Calculated properties

We ran transition-state theory on rev-vdW-DF2//r2SCAN+rVV10 on the reaction Ru(tmm)(CO)3 → Ru(tmm)(CO)2* + CO* (Ru(tmm)(CO)3 = tricarbonyl(trimethylenemethane)ruthenium) at a full inhibitor layer of aniline (bound by aniline → C6H6N* + ½ H2; 1.9 per nm²) on bare Ru(0001) (1.57 nm² cell, gas at 10 Pa) (remark: not checked against measurements; the product can fall back, so it assumes a further step that takes 1 s; with estimated vibrations) and found that its log10 of the net turnover frequency in s⁻¹ at 150 °C, neglecting competing reactions is 2.8, its log10 of the net turnover frequency in s⁻¹ at 250 °C, neglecting competing reactions is 2.2 and its log10 of the net turnover frequency in s⁻¹ at 350 °C, neglecting competing reactions is 1.9. When the reaction O-H* + GaMe3 → O-GaMe2* + CH4 (GaMe3 = trimethylgallium) at a full inhibitor layer of (dimethylamino)trimethylsilane (bound by SiMe3(NMe2) + H* → SiC3H9* + C2H7N; 2.7 per nm²) on a-Al2O3 slab with 7.2 surface OH per nm² (1.11 nm² cell, gas at 10 Pa) is calculated with transition-state theory on r2SCAN+rVV10 (remark: not checked against measurements; one patch of a glass that a learned potential made; the slab has a lower form; with estimated vibrations), the log10 of the net turnover frequency in s⁻¹ at 150 °C, neglecting competing reactions is -5.6, the log10 of the net turnover frequency in s⁻¹ at 250 °C, neglecting competing reactions is -4.9 and the log10 of the net turnover frequency in s⁻¹ at 350 °C, neglecting competing reactions is -4.4. We ran transition-state theory on rev-vdW-DF2//r2SCAN+rVV10 on the reaction C5H7O2* + H2O → Hacac + OH* at a full inhibitor layer of acetylacetone (enol) (bound by Hacac + OH* → C5H7O2* + H2O; 2.0 per nm²) on a-TiO2 slab with 4.1 surface OH per nm² (1.46 nm² cell, gas at 10 Pa) (remark: r2SCAN+rVV10 missed its lab check on layers' densities and losses; one patch of a glass that a learned potential made; the loss may only thin the layer) and found that its log10 of the net turnover frequency in s⁻¹ at 150 °C, neglecting competing reactions is -0.8, its log10 of the net turnover frequency in s⁻¹ at 250 °C, neglecting competing reactions is -0.4, its log10 of the net turnover frequency in s⁻¹ at 350 °C, neglecting competing reactions is -0.2 and its log10 of the net turnover frequency in s⁻¹ at 450 °C, neglecting competing reactions is 0.0. When the reaction C3H9OSi* + H2 → C3H10OSi + H* at a full inhibitor layer of (dimethylamino)trimethylsilane (bound by SiMe3(NMe2) + H* → SiC3H9* + C2H7N; 2.7 per nm²) on a-MoO3 with 4.1 OH/nm² (Mo native oxide model) (1.46 nm² cell, gas at 10 Pa) is calculated with transition-state theory on rev-vdW-DF2//r2SCAN+rVV10 (remark: r2SCAN+rVV10 missed its lab check on layers' densities and losses; a higher saddle may lie on the way; one patch of a glass that a learned potential made; the loss may only thin the layer), the log10 of the net turnover frequency in s⁻¹ at 150 °C, neglecting competing reactions is -13.0, the log10 of the net turnover frequency in s⁻¹ at 250 °C, neglecting competing reactions is -10.0, the log10 of the net turnover frequency in s⁻¹ at 350 °C, neglecting competing reactions is -8.0 and the log10 of the net turnover frequency in s⁻¹ at 450 °C, neglecting competing reactions is -6.5. When the reaction Ru(EtCp)2 → C14H17Ru* + H* (by C-H scission; Ru(EtCp)2 = bis(ethylcyclopentadienyl)ruthenium) at a full inhibitor layer of (dimethylamino)trimethylsilane (bound by SiMe3(NMe2) → SiC5H14N* + ½ H2; 2.0 per nm²), less one molecule per cell, on clean Mo(110) surface (1.54 nm² cell, gas at 10 Pa) is calculated with transition-state theory on optB88-vdW//r2SCAN+rVV10 (remark: not checked against measurements; an unconfirmed saddle; assumes that the H is carried off; with estimated vibrations), the log10 of the net turnover frequency in s⁻¹ at 150 °C, neglecting competing reactions is 4.2, the log10 of the net turnover frequency in s⁻¹ at 250 °C, neglecting competing reactions is 4.1 and the log10 of the net turnover frequency in s⁻¹ at 350 °C, neglecting competing reactions is 4.1. When the reaction MoCl5 → MoCl4* + Cl* at a full inhibitor layer of butanethiol (bound by BuSH → C4H9* + S* + ½ H2; 2.7 per nm²) on bare W(110) (1.48 nm² cell, gas at 10 Pa) is calculated with transition-state theory on rev-vdW-DF2//r2SCAN+rVV10 (remark: not checked against measurements; its electronic state is in doubt; the inhibitors move aside, over an unknown barrier; the product can fall back, so it assumes a further step that takes 1 s; with estimated vibrations), the log10 of the net turnover frequency in s⁻¹ at 250 °C, neglecting competing reactions is 1.4, the log10 of the net turnover frequency in s⁻¹ at 400 °C, neglecting competing reactions is 1.3 and the log10 of the net turnover frequency in s⁻¹ at 550 °C, neglecting competing reactions is 1.2. When the reaction N-H* + Ru(cymene)(chd) → N-Ru(cymene)(chd·H)* (Ru(cymene)(chd) = (1,3-cyclohexadiene)(p-cymene)ruthenium) at a full inhibitor layer of acetic acid (bound by AcOH + NH2* → C2H3O2* + NH3; 4.3 per nm²), less one molecule per cell, on amorphous Si3N4 surface with 4.3 NH2 nm⁻² and 4.3 NH nm⁻² (1.16 nm² cell, gas at 10 Pa) is calculated with transition-state theory on optB88-vdW//r2SCAN+rVV10 (remark: not checked against measurements; a spectator ligand has slipped on or left its metal; an unconfirmed saddle; its edge-sharing tetrahedra may be unusually reactive; one patch of a glass that a learned potential made; the product can fall back, so it assumes a further step that takes 1 s; the slab has a lower form; with estimated vibrations), the log10 of the net turnover frequency in s⁻¹ at 150 °C, neglecting competing reactions is -14.5, the log10 of the net turnover frequency in s⁻¹ at 250 °C, neglecting competing reactions is -14.5 and the log10 of the net turnover frequency in s⁻¹ at 350 °C, neglecting competing reactions is -14.5. When the reaction O-H* + Ru(C6H6)(chd) → O-Ru(C6H6)(chd·H)* (Ru(C6H6)(chd) = (benzene)(1,3-cyclohexadiene)ruthenium) on a-HfO2 slab with 6.7 surface OH per nm² (1.19 nm² cell, gas at 10 Pa) is calculated with transition-state theory on optB88-vdW//r2SCAN+rVV10 (remark: r2SCAN+rVV10 missed its lab check on sticking probabilities; a lower path may exist; one patch of a glass that a learned potential made; the product can fall back, so it assumes a further step that takes 1 s), the log10 of the net turnover frequency in s⁻¹ at 150 °C, neglecting competing reactions is -7.5, the log10 of the net turnover frequency in s⁻¹ at 250 °C, neglecting competing reactions is -8.0, the log10 of the net turnover frequency in s⁻¹ at 350 °C, neglecting competing reactions is -9.1 and the log10 of the net turnover frequency in s⁻¹ at 450 °C, neglecting competing reactions is -9.9. We ran transition-state theory on rev-vdW-DF2//r2SCAN+rVV10 on the reaction HfCl4 → HfCl3* + Cl* at a full inhibitor layer of ethanol (bound by EtOH + OH* → C2H5O* + H2O; 5.6 per nm²), less one molecule per cell, on OH-covered Cu2O(100) (5.6 bridging OH per nm²), a model for native Cu oxide (1.43 nm² cell, gas at 10 Pa) (remark: not checked against measurements; a higher saddle may lie on the way; a product has no bond to the surface, and might desorb; the product can fall back, so it assumes a further step that takes 1 s; with estimated vibrations) and found that its log10 of the net turnover frequency in s⁻¹ at 150 °C, neglecting competing reactions is 3.5, its log10 of the net turnover frequency in s⁻¹ at 250 °C, neglecting competing reactions is 0.7 and its log10 of the net turnover frequency in s⁻¹ at 350 °C, neglecting competing reactions is -1.4. When the reaction O-H* + SiH3(nBu) → O-SiH2(nBu)* + H2 (SiH3(nBu) = butylsilane) on amorphous SiO2 with 4.1 OH per nm² (1.45 nm² cell, gas at 10 Pa) is calculated with transition-state theory on HSE06-D3(BJ)//r2SCAN+rVV10 (remark: r2SCAN+rVV10 missed its lab check on sticking probabilities; one patch of a glass that a learned potential made; the slab has a lower form), the log10 of the net turnover frequency in s⁻¹ at 150 °C, neglecting competing reactions is -10.4, the log10 of the net turnover frequency in s⁻¹ at 250 °C, neglecting competing reactions is -8.8, the log10 of the net turnover frequency in s⁻¹ at 350 °C, neglecting competing reactions is -7.7 and the log10 of the net turnover frequency in s⁻¹ at 450 °C, neglecting competing reactions is -6.9. When the reaction BuPO3H2 → PC4H10O3* + H* (BuPO3H2 = butylphosphonic acid) on a-Ta2O5 slab with 4.7 surface OH per nm² (1.27 nm² cell, gas at 10 Pa) is calculated with transition-state theory on HSE06-D3(BJ)//r2SCAN+rVV10 (remark: r2SCAN+rVV10 missed its lab check on sticking probabilities; a higher saddle may lie on the way; no saddle was found; one patch of a glass that a learned potential made; the product can fall back, so it assumes a further step that takes 1 s; the slab has a lower form), the log10 of the net turnover frequency in s⁻¹ at 150 °C, neglecting competing reactions is 4.3, the log10 of the net turnover frequency in s⁻¹ at 250 °C, neglecting competing reactions is 4.3, the log10 of the net turnover frequency in s⁻¹ at 350 °C, neglecting competing reactions is 4.1 and the log10 of the net turnover frequency in s⁻¹ at 450 °C, neglecting competing reactions is 1.8. We ran transition-state theory on r2SCAN+rVV10 on the reaction Ru(chd)(CO)3 → Ru(chd)(CO)2* + CO* (Ru(chd)(CO)3 = tricarbonyl(1,3-cyclohexadiene)ruthenium) at a full inhibitor layer of butylphosphonic acid (bound by BuPO3H2 → PC4H10O3* + ½ H2; 5.6 per nm²), less one molecule per cell, on pristine (100) surface of TiN (1.78 nm² cell, gas at 10 Pa) (remark: not checked against measurements; from a constrained structure, not a true saddle; the final products' energy is unknown; with estimated vibrations) and found that its log10 of the net turnover frequency in s⁻¹ at 150 °C, neglecting competing reactions is -46.2, its log10 of the net turnover frequency in s⁻¹ at 250 °C, neglecting competing reactions is -37.9 and its log10 of the net turnover frequency in s⁻¹ at 350 °C, neglecting competing reactions is -32.3. We ran transition-state theory on r2SCAN+rVV10 on the reaction Si-H* + Hf(NMe2)4 → Si-NMe2* + HfH(NMe2)3 (Hf(NMe2)4 = tetrakis(dimethylamido)hafnium) at a full inhibitor layer of butylphosphonic acid (bound by BuPO3H2 + H* → PC4H10O3* + H2; 5.1 per nm²) on dimerized Si(100)-(2×1) surface saturated with one H atom per dimer atom (1.18 nm² cell, gas at 10 Pa) (remark: not checked against measurements; a surface atom is drawn up, over an unknown barrier; from a constrained structure, not a true saddle; other bonds change too; the final products' energy is unknown; with estimated vibrations) and found that its log10 of the net turnover frequency in s⁻¹ at 150 °C, neglecting competing reactions is -68.8, its log10 of the net turnover frequency in s⁻¹ at 250 °C, neglecting competing reactions is -56.7 and its log10 of the net turnover frequency in s⁻¹ at 350 °C, neglecting competing reactions is -48.5. We ran transition-state theory on HSE06-D3(BJ)//r2SCAN+rVV10 on the reaction O-H* + HfCl4 → O-HfCl3* + HCl at a full inhibitor layer of acetic acid (bound by AcOH + OH* → C2H3O2* + H2O; 5.7 per nm²), less one molecule per cell, on w-CoO(0001) with a bridging OH density of 5.7 × 10¹⁴ cm⁻² (Co native oxide model) (1.40 nm² cell, gas at 10 Pa) (remark: not checked against measurements; from a constrained structure, not a true saddle; the products lie above the transition state; with estimated vibrations) and found that its log10 of the net turnover frequency in s⁻¹ at 150 °C, neglecting competing reactions is -1.7, its log10 of the net turnover frequency in s⁻¹ at 250 °C, neglecting competing reactions is 1.7 and its log10 of the net turnover frequency in s⁻¹ at 350 °C, neglecting competing reactions is 3.7. We ran transition-state theory on optB88-vdW//r2SCAN+rVV10 on the reaction HfCl4 → HfCl3* + Cl* at a full inhibitor layer of hexafluoroacetylacetone (enol) (bound by Hhfac → C5HO2F6* + ½ H2; 2.7 per nm²) on clean Cu(111) surface (1.48 nm² cell, gas at 10 Pa) (remark: not checked against measurements; from a constrained structure, not a true saddle; the inhibitors move aside, over an unknown barrier; the product can fall back, so it assumes a further step that takes 1 s; the top may be a constrained point on the way into the layer; with estimated vibrations) and found that its log10 of the net turnover frequency in s⁻¹ at 150 °C, neglecting competing reactions is -6.1, its log10 of the net turnover frequency in s⁻¹ at 250 °C, neglecting competing reactions is -4.7 and its log10 of the net turnover frequency in s⁻¹ at 350 °C, neglecting competing reactions is -3.7.